Simulation summary

crystal  symmetry  system  functional  remark  ¹⁴N HFC principal value A_ii (lowest in magnitude) [MHz]  intermediate-magnitude principal value of the ¹⁴N hyperfine tensor [MHz]  largest-magnitude principal component of the nitrogen-14 hyperfine interaction [MHz]  core-polarization contribution to the ¹⁴N isotropic hyperfine coupling constant [MHz]
α-alumina  R-3c  Cu_i–N_O complex, charge -1, spin 1/2, about C1 symmetry, nucleus: N with 4 Al at 1.86 to 2.01 Å and 1 Cu at 1.93 Å, part of the defect, 3.79 Å from the atom with the most spin  HSE06  this charge is never the stable one  3.76  3.87  5.67  -0.21
cubic boron nitride  -  point defect Mn_B, charge 0, spin 2, about D2d symmetry, nucleus: N with 3 B at 1.50 to 1.54 Å and 1 Mn at 1.81 Å, 1.81 Å from the atom with the most spin, mean of 4 alike  HSE06  the ground state is unsure  -0.70  1.02  -1.93  -0.40
AlN (aluminum nitride)  -  H_i–Zn_Al complex, charge -1, spin 1/2, about Cs symmetry, nucleus: N with 4 Al at 1.87 to 1.92 Å and 1 H at 2.14 Å, 2.14 Å from the atom with the most spin  HSE06  this charge is never the stable one  8.84  8.84  17.9  -2.63